According to r2SCAN, from the Fermi surface, Ir$_2$In$_3$ in P$\bar{3}$m1, no. 164 has a ⟨ħω_p⟩ of 5.38 eV.

At the Meep, on r2SCAN level, A15 Zr$_3$Sn in Pm$\bar{3}$n, no. 223 shows a WGP extinction ratio at 193 nm of 22.2 dB and a transmittance of the wire-grid polariser at a wavelength of 193 nm of 30 %.

At the derived from AMSET without the carriers' screening of phonons (r2SCAN's bands fitted to HSE06's, with spin-orbit coupling), and from the phonons' Boltzmann equation (r2SCAN+U) level, scheelite SrWO$_4$ in I4$_1$/a, no. 88 shows a figure of merit zT at 900 K and optimal electron doping, with κ$_l$ scaled from its 300 K value of 0.1007.

According to r²SCAN, Tb$_3$P$_2$S in Immm, no. 71 has a λ⟨ω²⟩ (r2SCAN, with any SOC correction) of 136 meV² and an ω$_{log}$ of 19.5 meV.